Calculated properties

MoSnS4 in I-4 was studied in r²SCAN (remark: doubtful: the gap is so narrow that the bands may be inverted), where its average electron effective mass equals 0.33 m₀.
Be3Hg2ZnS6 in P3m1 was studied in r²SCAN, where its average volume per atom equals 18.7 Å³ per atom.
Within r²SCAN, zinc-blende MgSe in F-43m (-1.5% biaxial strain parallel to (110)) is found to have an energy difference ΔE with respect to the unstrained lattice of 3.160 meV atom⁻¹ and an average in-plane stress (tensile positive) of -1.243 GPa.
La3CSb in Pm-3m was studied in LDA, where its bulk modulus equals 73 GPa.
RhAu in Fddd was studied in WC, where its mean density of states in a window of roughly ±0.4 eV centred on E_F equals 1.229 states/eV per atom, its degree of spin polarisation around E_F equals -9.22 % and its largest local spin magnetic moment μ_spin equals 0.793 μ_B.
Within rVV10, PbGeS2Se2 in C2/m is found to have an average volume per atom of 23.6 Å³ per atom.
BaGe2 in R-3m (cell parameters taken from SrGe2) was studied in r²SCAN, where its ⟨d_NN⟩ equals 2.798 angstrom and its mean bond length between the Ba site and its 8 nearest neighbours equals 3.274 angstrom.
HfScCu in P4/nmm was studied in LDA, where its mean density of states in a window of roughly ±0.2 eV centred on E_F equals 1.274 states/eV per atom.
Within HSE, Mn3Rh in Pm-3m (+0.75% biaxial strain parallel to (001)) (remark: doubtful: the cell isn't fully relaxed) is found to have a theoretical E_g of 0.00 eV.
Within PET-OMat-S (machine-learned potential), V3Sn in P4/mmm is found to have an E_f of -0.04 eV per atom. Experiment gives V3Sn (cubic, Pm-3n) a formation enthalpy of -66.9 kJ/mol, or -0.173 eV/atom (298 K).
CdZr2N in R3m was studied in r²SCAN, where its mean density of states in a window of roughly ±0.2 eV centred on E_F equals 0.462 states/eV per atom, its ⟨v_F⟩ equals 3.995 10⁵ m/s, its unscreened plasma energy averaged over polarisation directions equals 3.784 eV, its ab-plane unscreened plasma frequency equals 4.109 eV, its Drude plasma frequency for light polarized along c equals 3.033 eV and its bulk resistivity × MFP, directional mean equals 16.54 10⁻¹⁶ Ω m².
SrCu5 in F-43m was studied in GGA-PBEsol, where its mean density of states in a window of roughly ±0.2 eV centred on E_F equals 0.570 states/eV per atom, its Hill-averaged shear modulus G_H equals 18.24 GPa, its aggregate Young's modulus Y (VRH) equals 51.39 GPa, its elastic tensor component C11 equals 124.1 GPa, its elastic tensor component C12 equals 78.86 GPa and its elastic tensor component C44 equals 15.79 GPa.